DFT results

When Hf2NbTa2C5 (space group Imm2) is calculated with PBE, the DOS within ~0.2 eV of EF is 0.313 states/eV per atom.

We ran PET-OMat-S (machine-learned potential) on Mo2TiN3 (space group P63/mmc) and found that its mean atomic volume is 10 A^3/atom.

When Ga2Ir2Ce (space group I4/mmm) is calculated with PBEsol, the unit-cell edge length a is 4.202 Å, the unit-cell edge length c is 10.03 Å, the volumetric mass density is 12.46 g/cm3 and the mean distance to the closest neighbouring atom is 2.610 Å.

We ran MACE-MPA-0 (machine-learned potential) on CdPb2SSe2 (space group Immm) (remark: without LO-TO splitting) and found that its highest-frequency Γ mode without LO–TO splitting is 195 cm^-1.

We ran PBEsol on trigonal BaSi2 (space group P-3m1) ((0001) biaxial strain, ε = -1.5%) and found that its DOS within ~0.2 eV of EF is 0.316 states/eV per atom and its mean Fermi speed is 5.584 10⁵ m/s.

When TiZrSr2O6 (space group Fm-3m) is calculated with r2SCAN (remark: doubtful: it includes the strain energy of another functional's geometry), the E_form is -3.5 eV per atom.

We ran r2SCAN on GaSnB2 (space group R-3m) (at 7.5 GPa) and found that its mean atomic volume is 13 A^3/atom.

When NbScC2 (space group R-3m) is calculated with rSCAN, the DOS within ~0.2 eV of EF is 0.140 states/eV per atom.

We ran PBEsol on HfSi3O8 (space group P3m1) and found that its electron band mass is 0.66 m₀.

We ran PBEsol on MgCaOS (space group R3m) (at 2.5 gigapascals) and found that its volumetric change is -2.684 %.

When SiSn (space group P63mc) is calculated with PBE, the ΔE (vs. Pm phase) is -10.16 meV atom⁻¹.

When Hf5C2N3 (space group C2/m) ((001) biaxial strain, ε = -1.5%) is calculated with PBE (remark: doubtful), the E_strained − E_unstrained is 10.21 meV atom⁻¹.

When Zr2SrBaO6 (space group Amm2) ((001) biaxial strain, ε = -1%) is calculated with vdW-DF-cx, the computed bandgap is 3.2 eV.

We ran r2SCAN on Zr4Se3S (space group Pm-3m) and found that its bulk modulus B is 121 GPa.

When Al2ZnO4 spinel (+2.4% (001) biaxial strain, out-of-plane dimension fixed) is calculated with SevenNet-0 (machine-learned potential), the E_strained − E_unstrained is 13.57 meV atom⁻¹ and the mean biaxial stress (tension positive) is 8.816 GPa.

When LiVTaO4 (space group P4322) is calculated with PBE+U, the unit-cell edge length a is 6.155 Å and the unit-cell edge length c is 8.727 Å.